First-principles data

When Nb₃TeSe₈ [C2/m] is calculated with HSE06+D3(BJ) (remark: doubtful: the cell and its end members may not have kept one structure), the energy of mixing from TeSe2 and NbSe2 in the C2/m structure is 68.65 meV/atom.